Crystal & Space group & Functional & Result \\
\hline
NASICON-type CsHf$_{2}$(PO$_{4}$)$_{3}$ & - & DFT-r2SCAN & first-neighbor distance r(P–O) 1.53 Å; first-neighbor distance r(Hf–O) 2.06 Å; first-neighbor distance r(Cs–O) 3.07 Å \\
actinium oxyfluoride & R$\bar{3}$m & DFT-r2SCAN & first-neighbor distance r(Ac–O) 2.50 Å; first-neighbor distance r(Ac–F) 2.67 Å \\
BaMn(PO4)ClF & P21/c & r2SCAN+U & first-neighbor distance r(P–O) 1.53 Å; first-neighbor distance r(Mn–O) 1.90 Å; first-neighbor distance r(Mn–F) 2.13 Å; first-neighbor distance r(Mn–Cl) 2.67 Å; first-neighbor distance r(Ba–F) 2.71 Å \\
Cu2TiGa & F-43m & DFT-r2SCAN & d$_{NN}$(Cu–Cu) 2.59 Å; first-neighbor distance r(Cu–Ga) 2.59 Å; first-neighbor distance r(Cu–Ti) 2.59 Å \\
TaCu$_{3}$Po$_{2}$Se$_{2}$ & Cmm2 & r2SCAN+rVV10 & first-neighbor distance r(Cu–Se) 2.44 Å; first-neighbor distance r(Ta–Se) 2.45 Å; first-neighbor distance r(Cu–Po) 2.64 Å \\
RbVS$_{3}$ & Cmc2$_{1}$ & r2SCAN+rVV10 & first-neighbor distance r(V–S) 2.09 Å; first-neighbor distance r(Rb–S) 3.29 Å \\
TlGeSbO4 & P21/m & r2SCAN+rVV10 & first-neighbor distance r(Ge–O) 1.70 Å; first-neighbor distance r(Sb–O) 1.98 Å; first-neighbor distance r(Tl–O) 2.57 Å \\
C$_{8}$H$_{10}$N$_{4}$NiO$_{6}$ & P2$_{1}$/c & r2SCAN+rVV10 & first-neighbor distance r(Ni–N) 2.04 Å \\
Y$_{4}$Mg$_{3}$Bi & R$\bar{3}$m & DFT-r2SCAN & first-neighbor distance r(Y–Mg) 3.14 Å; first-neighbor distance r(Y–Bi) 3.29 Å \\
Sc3Ag4Al2 & C2/m & DFT-r2SCAN & first-neighbor distance r(Ag–Al) 2.58 Å; first-neighbor distance r(Sc–Ag) 3.00 Å \\
La$_{8}$Ir$_{3}$PTe$_{3}$ & R$\bar{3}$m & r2SCAN+rVV10 & first-neighbor distance r(La–Ir) 2.90 Å; first-neighbor distance r(La–P) 2.98 Å; first-neighbor distance r(La–Te) 3.28 Å \\
Ta$_{4}$MoFe$_{3}$ & Pmmm & DFT-r2SCAN & first-neighbor distance r(Ta–Fe) 2.63 Å; first-neighbor distance r(Ta–Mo) 2.69 Å \\
ThSn$_{2}$O$_{6}$ & C2/m & DFT-r2SCAN & first-neighbor distance r(Sn–O) 2.01 Å; first-neighbor distance r(Th–O) 2.35 Å \\
Sn$_{2}$Te$_{3}$ & Pnma & r2SCAN+rVV10 & first-neighbor distance r(Sn–Te) 2.89 Å; d$_{NN}$(Te–Te) 3.03 Å \\
In2UBr4F2 & C2/m & r2SCAN+rVV10 & first-neighbor distance r(U–F) 2.06 Å; first-neighbor distance r(U–Br) 2.84 Å; first-neighbor distance r(In–F) 3.13 Å \\
Na$_{2}$AgCeBr$_{6}$ & C2 & r2SCAN+U & first-neighbor distance r(Ag–Br) 2.84 Å; first-neighbor distance r(Ce–Br) 2.92 Å; first-neighbor distance r(Na–Br) 2.93 Å \\